Calculated properties

With hybrid DFT (HSE06), we obtain for AlAsGaSb (R3m) (-2% biaxial strain in the (0001) plane) a theoretical Eg of 0.30 eV.
Calculations on lanthanum palladium silicide (LaPdSi) (P-6m2) (+1.2% uniaxial strain along [1-100]) with r²SCAN-L yield a theoretical Eg of 0.00 eV.